| Compound | Symmetry | System | Theory | Remark | Surface energy [J/m2] |
|---|---|---|---|---|---|
| WFe2Ni | I-4m2 | (100) surface, 7.2 Å film | optB86b-vdW | doubtful: it includes the strain energy of another functional's geometry | 3.4 |
| Sc₄FeTe (scandium iron telluride) | C2/c | (010) face, 12.1 Å thick film | HSE06 | doubtful: it includes the strain energy of another functional's geometry | 0.7 |
| SrIn₂I₄ (strontium indium iodide) | C2/m | (100) face, 12.2 Å thick film | PBEsol+D3(BJ) | doubtful: it includes the strain energy of another functional's geometry | 0.1 |
| NbRh3 | Pm-3m | (111) surface, 6.7 Å film | SevenNet-l3i5 (machine-learned potential) | - | 1.9 |
| intermetallic YPd₃Au₄(100) surface | Immm | 7.9 Å thick film | r2SCAN | - | 1.4 |
| Mn₂Ga₂Si (manganese gallium silicide) | P-3m1 | (10-10) face, 10.4 Å thick film | SevenNet-0 (machine-learned potential) | - | 1.6 |
| Rh(001) surface | - | 9.4 Å thick film | r2SCAN | - | 2.6 |
| intermetallic CrIr₃(001) surface | Pmmn | 9.3 Å thick film | vdW-DF-C09 | doubtful: it includes the strain energy of another functional's geometry | 3.8 |
| Ni₃GeSe₄(100) surface | I-42m | 10.7 Å thick film | vdW-DF-cx | doubtful: it includes the strain energy of another functional's geometry | 0.7 |
| AgAuTe (silver gold telluride) | C2/m | (001) face, 22.2 Å thick film | HSE06 | doubtful: it includes the strain energy of another functional's geometry | 0.2 |
| intermetallic TiVCrMn(110) surface | F-43m | 4.1 Å thick film | MACE-MPA-0 (machine-learned potential) | - | 2.2 |
| Ca₆Pd₂Ge (calcium palladium germanide) | P-62m | (10-10) face, 20.1 Å thick film | r2SCAN | - | 0.6 |
| KTlCdSnTe₄(010) surface | I222 | 8.4 Å thick film | MACE-MPA-0 (machine-learned potential) | - | 0.1 |
| intermetallic Y₃RhAl₃Sn₂(10-10) surface | P-62m | 18.6 Å thick film | r2SCAN+SOC | doubtful: it includes the strain energy of another functional's geometry | 1.0 |
| intermetallic Zr₆IrCu₅(010) surface | Cmmm | 20.4 Å thick film | HSE06 | doubtful: it includes the strain energy of another functional's geometry | 1.7 |
| MgCuAs (magnesium copper arsenide) | P3m1 | (11-20) face, 6.2 Å thick film | r2SCAN+D3(BJ) | - | 0.9 |
| ZnAlAsS(11-20) surface | R3m | 3.9 Å thick film | N12 | doubtful: it includes the strain energy of another functional's geometry | 0.4 |
| Sc2Zn | I4/mmm | (100) surface, 9.8 Å film | r2SCAN | - | 1.5 |
| In2GaPSb2 | I-4m2 | (100) surface, 10.9 Å film | mBEEF | doubtful: it includes the strain energy of another functional's geometry | 0.5 |
| intermetallic RuCoNi₂(11-20) surface | R-3m | 5.1 Å thick film | r2SCAN | doubtful: it includes the strain energy of another functional's geometry | 2.5 |
| ScFeCo2Sb2 | Pmn21 | (010) surface, 8.2 Å film | MACE-MPA-0 (machine-learned potential) | - | 1.1 |
| cotunnite HfO₂(010) surface | Pnma | 6.6 Å thick film | r2SCAN+rVV10 | doubtful | 1.4 |
| InAlBP3 | P3m1 | (11-20) surface, 9.3 Å film | PET-OMAD-S (machine-learned potential) | - | 0.4 |
| intermetallic Sc₄Ru₃Ga(10-10) surface | R-3m | 6.5 Å thick film | r2SCAN+SOC | doubtful: it includes the strain energy of another functional's geometry | 2.0 |